First-principles data

RbCoS2 [Cmcm] was studied in r²SCAN, where its maximum local moment m_max equals 2.16 μB, its saturation magnetization equals 0.00 T and its min(E_non-FM) − EFM equals -334 meV per magnetic atom.
Within r2SCAN+U, La2MnPdO6 [P21/c] is found to have a maximum local moment m_max of 3.76 μB and a saturation magnetization of 0.00 T.
CaCo3O4 [Pnma] was studied in r2SCAN+U, where its maximum local moment m_max equals 2.46 μB, its saturation magnetization equals 0.00 T and its min(E_non-FM) − EFM equals -39.5 meV per magnetic atom.
Within r2SCAN+U, AgFeOF2 [Ima2] is found to have a maximum local moment m_max of 3.85 μB, a saturation magnetization of 0.00 T and a min(E_non-FM) − EFM of -223 meV per magnetic atom.
LiCr2F6 [Pc] was studied in r²SCAN, where its maximum local moment m_max equals 3.02 μB, its saturation magnetization equals 0.81 T and its min(E_non-FM) − EFM equals 7 meV per magnetic atom.
Rb2CuTi2F12 [P-1] was studied in r2SCAN+U, where its maximum local moment m_max equals 0.72 μB, its saturation magnetization equals 0.00 T and its min(E_non-FM) − EFM equals -110 meV per magnetic atom.
CuNi(TeO3)2 [P21/m] was studied in r²SCAN, where its maximum local moment m_max equals 1.61 μB, its saturation magnetization equals 0.00 T and its min(E_non-FM) − EFM equals -18.5 meV per magnetic atom.
Within r²SCAN, Y6NiGa2 [Immm] is found to have a maximum local moment m_max of 0.18 μB, a saturation magnetization of 0.00 T, an absolute value of the spin polarization at EF of 0.0 % and a min(E_non-FM) − EFM of -3 meV per magnetic atom.
Within r2SCAN+rVV10, Ni5I2O12 [P1] is found to have a maximum local moment m_max of 1.63 μB, a saturation magnetization of 0.35 T and a min(E_non-FM) − EFM of -14 meV per magnetic atom.
Within r²SCAN, SrReO3 [Imma] is found to have a maximum local moment m_max of 1.18 μB, a saturation magnetization of 0.00 T and a min(E_non-FM) − EFM of -425 meV per magnetic atom.
Within r²SCAN, Mn4Ni3Cu3Si2 [P-6m2] is found to have a maximum local moment m_max of 3.91 μB, a saturation magnetization of 0.00 T, an absolute value of the spin polarization at EF of 0.0 % and a min(E_non-FM) − EFM of -91 meV per magnetic atom.
Within r²SCAN, CsMnVS4 [I-4] is found to have a maximum local moment m_max of 3.97 μB, a saturation magnetization of 0.00 T and a min(E_non-FM) − EFM of -5.1 meV per magnetic atom.